Calculated properties

compound	symmetry	functional	result
triclinic C20H14SSe	P-1	HSE06 hybrid DFT	calculated lowest direct bandgap 4.53 eV; calculated band-gap energy (incl. SOC) 4.51 eV
monoclinic Ca2NiP2	C2/m	r2SCAN meta-GGA	EFG Vzz (Ni) -4.09 ×10²¹ V/m²; asymmetry parameter of the electric field gradient at Ni 0.29; Ni quadrupolar coupling magnitude 16.0 MHz; highest zero-field quadrupole resonance frequency of the Ni nuclei 8.13 MHz